First-principles data

We ran PET-MAD-S 1.6+D3(BJ) (machine-learned potential) on In3AlGaSb5 [Cm] and found that its ΔHf is -0.20 eV/atom.